Calculated properties

Crystal & Space group & observed & Theory & Result \\
\hline
Ga2InTe4 & No. 121 & - & r2SCAN+rVV10 & worst-axis ρ0λ 83.3 ×10⁻¹⁶ Ω m² \\
AsO4PbRb & No. 11 & - & r2SCAN & electron effective mass me* along the a direction 0.49 m₀; electron effective mass along [010] 0.69 m₀ \\
Ag5GaZn4 & No. 123 & - & r2SCAN & spectral reflectance R(λ) at 450 nm 67 %; spectral reflectance R(λ) at 550 nm 71 %; spectral reflectance R(λ) at 633 nm 74 %; spectral reflectance R(λ) at 650 nm 75 % \\
As2Zn & No. 98 & As2Zn (monoclinic, P21/c): electron mass = 0.35 m_e & r2SCAN & ab-plane effective electron mass 0.34 m₀; me* along c 0.11 m₀ \\
Ga2STe2 & No. 9 & - & r2SCAN+rVV10 & stiffness matrix element C44 16.9 GPa; stiffness matrix element C55 15.1 GPa; stiffness matrix element C66 22.5 GPa; stiffness matrix element C15 -3.2 GPa; stiffness matrix element C25 0.9 GPa; stiffness matrix element C35 -5.4 GPa \\
AlIrSr & No. 129 & - & r2SCAN & Al quadrupolar coupling constant CQ (absolute value) 1.64 MHz; max. NQR freq. (Al) 0.491 MHz \\
Cl13Mo6Na & No. 2 & - & r2SCAN+U+rVV10 & net magnetization 0.00 Bohr magnetons per atom \\
AsBaO5Pd & No. 15 & - & r2SCAN & minimum arsenic–oxygen bond distance d_min 1.68 Å; minimum palladium–oxygen bond distance d_min 1.88 Å; minimum barium–oxygen bond distance d_min 2.72 Å \\